Relaxed structures from a DFT study of the step Hf-O-H* + ZnEt2 → Hf-O-ZnEt* + C2H6 (earlier: HfCl4 binds at O-H and loses Cl as HCl, then H2O replaces the grafted group's Cl with OH, releasing HCl (three times)) on α-cristobalite SiO2(101) with 4.9 single silanols per nm²

They can include metastable forms, forms that only their symmetry keeps from distorting, and reference structures, such as a clean host or a free molecule. Many lattices were held, and may come from another functional. Learned potentials proposed many of the starting structures, and made any amorphous part.

A slab (2 C, 22 H, 1 Hf, 67 O, 32 Si and 1 Zn atoms), relaxed in r2SCAN+rVV10 with the first 40 atoms held:
125
Lattice="12.8567 0 0 -2.0524 12.6918 0 0 0 22" pbc="T T F"
H 7.08 2.814 4.75
H 3.353 5.987 4.75
H -0.375 9.16 4.75
H 8.755 12.333 4.75
H 1.73 0.184 5.224
H 10.859 3.357 5.224
H 7.132 6.53 5.224
H 3.405 9.703 5.224
O 5.86 1.102 6.082
Si 6.589 2.542 6.105
O 2.133 4.275 6.082
Si 2.862 5.715 6.105
O 11.262 7.448 6.082
Si -0.866 8.888 6.105
O 7.535 10.621 6.082
Si 8.264 12.061 6.105
O 9.266 0.518 6.524
O 5.539 3.691 6.524
O 1.812 6.864 6.524
O 10.942 10.037 6.524
Si 2.254 0.294 6.593
O 0 2.816 6.648
Si 11.383 3.467 6.593
O 9.129 5.989 6.648
Si 7.656 6.64 6.593
O 5.402 9.162 6.648
Si 3.929 9.813 6.593
O 1.675 12.335 6.648
O 2.383 1.84 7.04
O 11.512 5.013 7.04
O 7.785 8.186 7.04
O 4.058 11.358 7.04
Si 5.232 0.017 7.095
Si 1.505 3.19 7.095
Si 10.634 6.363 7.095
Si 6.907 9.536 7.095
O 7.806 2.577 7.164
O 4.078 5.75 7.164
O 0.351 8.923 7.164
O 9.48 12.096 7.164
Si 9.109 1.72 7.599
O 10.408 2.678 7.616
Si 5.377 4.891 7.603
O 6.68 5.848 7.616
Si 1.651 8.063 7.597
O 2.951 9.024 7.617
Si 10.778 11.237 7.597
O -0.774 12.191 7.617
O 5.261 0.684 8.568
O 1.534 3.824 8.582
O 10.64 7.009 8.575
O 6.918 10.172 8.58
O 8.949 1.127 9.097
O 5.18 4.303 9.094
O 1.471 7.448 9.08
O 10.555 10.646 9.081
O 1.755 11.707 9.93
Si 4.58 0.436 10.005
O 0.091 2.191 10.031
Si 0.89 3.599 10.042
O 9.212 5.378 10.043
Si 9.998 6.792 10.04
Si 6.296 9.924 10.043
O 5.493 8.525 10.057
O 3.578 1.633 10.393
O -0.102 4.826 10.386
O 8.994 8.006 10.392
O 5.28 11.143 10.398
Si 9.462 1.376 10.615
Si 5.699 4.512 10.616
Si 1.985 7.686 10.595
Si -1.757 10.857 10.589
O -0.29 10.198 10.74
O 7.164 3.864 10.813
O 10.912 0.733 10.893
O 3.442 7.05 10.857
O 2.122 9.266 10.901
O -1.597 12.425 10.936
O 9.577 2.942 10.957
O 5.836 6.076 10.979
Si 1.24 10.616 11.017
O 5.755 0.437 11.132
Si 12.469 1.098 11.134
Si 8.69 4.287 11.126
O 11.186 6.806 11.138
O 2.05 3.604 11.172
Si 4.987 7.438 11.165
O 7.468 9.983 11.152
Si -0.346 5.967 11.514
Si 8.798 9.134 11.548
Si 5.064 12.339 11.451
O 8.381 0.626 11.575
Si 3.38 2.761 11.552
O 4.664 3.744 11.597
O 0.928 6.968 11.59
O 10.078 10.121 11.598
O 1.481 11.253 12.476
O -0.151 1.688 12.63
O 8.797 4.869 12.633
O 5.285 7.991 12.648
H 0.765 1.692 12.942
O 4.746 11.671 12.947
O 3.056 2.097 12.992
H 9.675 5.087 12.97
O -0.68 5.31 12.962
O 8.618 8.499 13.022
H 7.778 8.053 13.187
H 4.671 8.603 13.153
H 5.216 10.849 13.158
H -0.104 4.611 13.288
H 2.353 5.577 13.427
H 3.713 1.567 13.484
O 3.751 9.561 14.048
Hf 2.705 11.219 13.981
C 2.433 5.449 14.51
O 4.841 0.426 14.555
H 3.496 5.32 14.733
H 1.942 4.5 14.768
Zn 2.6 8.328 14.838
H 5.469 1.019 14.969
H 0.749 6.71 15.052
C 1.819 6.628 15.272
O 1.584 10.283 15.356
H 0.704 10.451 15.699
H 1.901 6.473 16.354

A slab (2 C, 22 H, 1 Hf, 67 O, 32 Si and 1 Zn atoms), relaxed in rev-vdW-DF2 with the first 40 atoms held:
125
Lattice="12.8567 0 0 -2.0524 12.6918 0 0 0 22" pbc="T T F"
H 7.08 2.814 4.75
H 3.353 5.987 4.75
H -0.375 9.16 4.75
H 8.755 12.333 4.75
H 1.73 0.184 5.224
H 10.859 3.357 5.224
H 7.132 6.53 5.224
H 3.405 9.703 5.224
O 5.86 1.102 6.082
Si 6.589 2.542 6.105
O 2.133 4.275 6.082
Si 2.862 5.715 6.105
O 11.262 7.448 6.082
Si -0.866 8.888 6.105
O 7.535 10.621 6.082
Si 8.264 12.061 6.105
O 9.266 0.518 6.524
O 5.539 3.691 6.524
O 1.812 6.864 6.524
O 10.942 10.037 6.524
Si 2.254 0.294 6.593
O 0 2.816 6.648
Si 11.383 3.467 6.593
O 9.129 5.989 6.648
Si 7.656 6.64 6.593
O 5.402 9.162 6.648
Si 3.929 9.813 6.593
O 1.675 12.335 6.648
O 2.383 1.84 7.04
O 11.512 5.013 7.04
O 7.785 8.186 7.04
O 4.058 11.358 7.04
Si 5.232 0.017 7.095
Si 1.505 3.19 7.095
Si 10.634 6.363 7.095
Si 6.907 9.536 7.095
O 7.806 2.577 7.164
O 4.078 5.75 7.164
O 0.351 8.923 7.164
O 9.48 12.096 7.164
Si 9.11 1.716 7.621
O 10.418 2.679 7.648
Si 5.378 4.886 7.626
O 6.69 5.848 7.648
Si 1.652 8.057 7.621
O 2.961 9.023 7.649
Si 10.779 11.234 7.62
O -0.763 12.191 7.648
O 5.26 0.687 8.583
O 1.551 3.843 8.586
O 10.642 7.019 8.588
O 6.919 10.178 8.593
O 8.937 1.11 9.126
O 5.165 4.288 9.124
O 1.449 7.43 9.111
O 10.536 10.648 9.118
Si 4.577 0.424 10.031
O 0.114 2.148 10.006
Si 0.888 3.586 10.043
O 1.777 11.668 9.963
O 9.215 5.359 10.062
Si 9.994 6.791 10.061
O 5.491 8.5 10.073
Si 6.285 9.92 10.064
O 3.542 1.613 10.415
O -0.156 4.79 10.377
O 8.967 8.003 10.416
O 5.242 11.133 10.419
Si 1.981 7.637 10.64
Si -1.749 10.836 10.635
Si 9.475 1.352 10.651
Si 5.706 4.483 10.655
O 7.175 3.807 10.836
O -0.283 10.14 10.755
O 10.934 0.686 10.915
O 3.448 6.979 10.876
O 9.622 2.925 11.007
O 5.876 6.054 11.036
O 2.146 9.221 10.978
O -1.55 12.406 11.019
Si 1.25 10.58 11.067
O 5.753 0.463 11.175
Si 12.493 1.087 11.159
O 2.037 3.622 11.2
Si 8.701 4.265 11.165
O 11.186 6.823 11.175
Si 4.991 7.411 11.2
O 7.452 10.001 11.195
Si -0.371 5.916 11.544
Si 5.053 12.328 11.5
O 8.397 0.602 11.633
Si 3.359 2.746 11.591
Si 8.78 9.126 11.596
O 4.668 3.716 11.653
O 0.931 6.899 11.651
O 10.081 10.105 11.662
O 1.458 11.231 12.536
O -0.135 1.76 12.642
O 8.788 4.857 12.684
O 5.273 7.985 12.694
H 0.787 1.729 12.974
O 3.001 2.08 13.037
H 9.673 5.093 13.021
O -0.723 5.198 12.978
O 4.725 11.659 13.006
H -0.389 4.291 13.11
O 8.583 8.478 13.077
H 7.721 8.048 13.234
H 4.647 8.602 13.194
H 5.214 10.84 13.23
H 3.669 1.549 13.544
H 2.369 5.456 13.641
O 3.718 9.551 14.143
Hf 2.653 11.219 14.077
O 4.818 0.467 14.559
C 2.456 5.366 14.736
H 5.496 1.066 14.905
Zn 2.679 8.244 14.945
H 1.94 4.433 15.028
H 3.525 5.229 14.967
H 0.782 6.679 15.228
C 1.856 6.58 15.459
O 1.522 10.4 15.492
H 0.664 10.626 15.881
H 1.939 6.474 16.554

A slab (2 C, 22 H, 1 Hf, 67 O, 32 Si and 1 Zn atoms), relaxed in PBEsol with the first 40 atoms held:
125
Lattice="12.8567 0 0 -2.0524 12.6918 0 0 0 22" pbc="T T F"
H 7.08 2.814 4.75
H 3.353 5.987 4.75
H -0.375 9.16 4.75
H 8.755 12.333 4.75
H 1.73 0.184 5.224
H 10.859 3.357 5.224
H 7.132 6.53 5.224
H 3.405 9.703 5.224
O 5.86 1.102 6.082
Si 6.589 2.542 6.105
O 2.133 4.275 6.082
Si 2.862 5.715 6.105
O 11.262 7.448 6.082
Si -0.866 8.888 6.105
O 7.535 10.621 6.082
Si 8.264 12.061 6.105
O 9.266 0.518 6.524
O 5.539 3.691 6.524
O 1.812 6.864 6.524
O 10.942 10.037 6.524
Si 2.254 0.294 6.593
O 0 2.816 6.648
Si 11.383 3.467 6.593
O 9.129 5.989 6.648
Si 7.656 6.64 6.593
O 5.402 9.162 6.648
Si 3.929 9.813 6.593
O 1.675 12.335 6.648
O 2.383 1.84 7.04
O 11.512 5.013 7.04
O 7.785 8.186 7.04
O 4.058 11.358 7.04
Si 5.232 0.017 7.095
Si 1.505 3.19 7.095
Si 10.634 6.363 7.095
Si 6.907 9.536 7.095
O 7.806 2.577 7.164
O 4.078 5.75 7.164
O 0.351 8.923 7.164
O 9.48 12.096 7.164
Si 9.113 1.719 7.613
O 10.415 2.681 7.636
Si 5.38 4.891 7.622
O 6.688 5.85 7.634
Si 1.652 8.059 7.616
O 2.957 9.024 7.637
Si 10.781 11.237 7.616
O -0.764 12.191 7.637
O 5.246 0.656 8.591
O 1.555 3.838 8.581
O 10.636 7.007 8.588
O 6.91 10.16 8.596
O 8.959 1.127 9.123
O 5.192 4.328 9.135
O 1.449 7.45 9.108
O 10.556 10.676 9.122
Si 4.577 0.434 10.049
O 0.104 2.162 9.995
Si 0.884 3.591 10.031
O 9.165 5.401 10.07
Si 9.987 6.803 10.061
O 5.457 8.531 10.106
Si 6.281 9.925 10.069
O 1.756 11.695 10.053
O -0.155 4.795 10.349
O 3.571 1.647 10.409
O 8.997 8.04 10.41
O 5.268 11.163 10.414
Si 9.47 1.399 10.648
Si 1.95 7.653 10.645
Si 11.089 10.878 10.649
Si 5.686 4.541 10.678
O -0.31 10.19 10.819
O 7.148 3.878 10.914
O 3.417 7.016 10.892
O 10.924 0.759 10.963
O 9.584 2.971 10.983
O 2.097 9.231 10.994
O -1.583 12.444 11.035
O 5.829 6.105 11.077
Si 1.225 10.593 11.133
O 5.766 0.475 11.173
Si 12.489 1.135 11.174
O 2.026 3.624 11.187
Si 8.686 4.314 11.188
O 11.173 6.802 11.174
Si 4.945 7.46 11.24
O 7.446 10.002 11.194
Si -0.381 5.9 11.526
Si 5.074 12.355 11.483
O 8.396 0.645 11.625
Si 3.354 2.77 11.583
O 0.902 6.898 11.636
Si 8.781 9.147 11.593
O 4.639 3.763 11.651
O 10.055 10.152 11.663
O -0.096 1.83 12.635
O 1.454 11.182 12.625
O 8.855 4.885 12.702
O 5.208 8.044 12.725
H 0.844 1.811 12.928
O -0.726 5.152 12.942
O 3 2.098 13.02
H -0.431 4.223 13.018
H 9.768 5.093 12.986
O 4.757 11.695 12.994
O 8.589 8.501 13.07
H 7.721 8.083 13.226
H 5.184 10.836 13.221
H 4.592 8.656 13.261
H 3.689 1.561 13.514
Hf 2.76 11.339 14.048
O 3.827 9.676 14.216
O 4.859 0.618 14.367
H 5.533 1.251 14.656
Zn 3.1 8.762 15.647
H 1.871 5.875 15.713
O 1.879 10.705 15.714
H 3.584 5.692 16.127
H 1.183 11.044 16.295
C 2.609 6.028 16.518
C 2.649 7.48 16.993
H 2.336 5.343 17.342
H 1.668 7.787 17.398
H 3.373 7.601 17.819
